DFT results

Formula, Space group, Case, Functional, Mean IS (vs. CaSnO₃ or SnO₂) [mm/s]
Sr₄Ca₃Sn₃N₂, #65, Sn-119 Mossbauer data, r²SCAN, 1.97
Y₃IrSn₃, #12, Sn-119 Mossbauer data, r²SCAN, 1.78
Y3Ag4Sn4, Immm, 119Sn Mössbauer spectrum, r²SCAN, 1.71
Ca5Zn2Sn5, Immm, 119Sn Mössbauer spectrum, r²SCAN, 2.03